First-principles data

1. aqueous species TaOF(OH)4²⁻, oct., spin mult. 1: B3LYP-D4/C-PCM with no outer waters bond length from Ta to F 2.114 Å, bond length from Ta to oxo 1.802 Å, bond length from Ta to hydroxide 2.045 Å